Computed values

Task: estimate the r2SCAN+rVV10 result for polar orthorhombic (Pca21) ZrO2 with Sr on 6.25% of the cation sites and Ta on 12.5% of the cation sites (stress-free, one quasi-random Zr26Ta4Sr2O64 cell, single domain, axis 1 the long one and 3 along the polarization as counted from fluorite).
Answer: clamped-ion piezoelectric constant e33 0.61 C/m², internal-strain part of the piezoelectric constant e33 -2.01 C/m² and clamped-ion elastic constant C33 428 GPa

Q: What does r2SCAN+rVV10 give for Mg,Mo-codoped polar orthorhombic ZrO₂ (Pca2₁) with 6.25% Mg and 6.25% Mo on the cation sites (fully relaxed, one Zr₂₈Mg₂Mo₂O₆₄ special quasirandom structure (SQS), single-domain, x_1 along the long axis and x_3 along P, with P referenced to fluorite)?
A: The clamped-ion piezoelectric constant e33 is 0.63 C/m², the internal-strain part of the piezoelectric constant e33 is -2.59 C/m² and the clamped-ion elastic constant C33 is 424 GPa.

Q: What does r2SCAN+rVV10 give for Ge,Ti-codoped polar orthorhombic ZrO₂ (Pca2₁) with 6.25% Ge and 6.25% Ti on the cation sites (fully relaxed, one Zr₂₈Ge₂Ti₂O₆₄ special quasirandom structure (SQS), single-domain, x_1 along the long axis and x_3 along P, with P referenced to fluorite) (remark: the polar phase is strongly distorted)?
A: The clamped-ion piezoelectric constant e33 is 0.47 C/m², the internal-strain part of the piezoelectric constant e33 is -2.70 C/m² and the clamped-ion elastic constant C33 is 444 GPa.

Task: estimate the r2SCAN+rVV10 result for polar orthorhombic HfO₂ (space group 29) with cation-site Tm at 6.25% and compensating O vacancies on 1.56% of the O sublattice (fully relaxed, one Hf₃₀Tm₂O₆₃ special quasirandom structure (SQS), single-domain, x_1 along the long axis and x_3 along P, with P referenced to fluorite).
Answer: clamped-ion piezoelectric constant e33 0.58 C/m², internal-strain part of the piezoelectric constant e33 -1.89 C/m² and clamped-ion elastic constant C33 445 GPa